DFT results

BLYP predicts that CuGaSeS in P-4 (2 + 2 superlattice) has an electron band mass of 0.06 m0.
DFT (r2SCAN) predicts that CsPSn in P6_3mc has an electron band mass of 0.16 m0.